Simulation summary

Calculations on (100) cleavage with V replacing Mo atoms at the fracture plane in Mo (#229) (2.52 V per nm² or 1 per 4 primitive cells of the plane, neutral cell, cut between atomic planes 1.58 Å apart) with r²SCAN+rVV10 on r²SCAN geometries (remark: not checked against measurements; r2SCAN probably overstates the clean faces' magnetism) yield a change in rigid work of separation per V atom relative to the pure crystal of -0.46 eV, a rigid-block cohesive strength estimated at the separation of maximum traction in r2SCAN of 45.0 GPa and an estimated change in peak cohesive stress (σ_max − σ_max,pure)/σ_max,pure at the r2SCAN peak-traction opening of 0.8 %.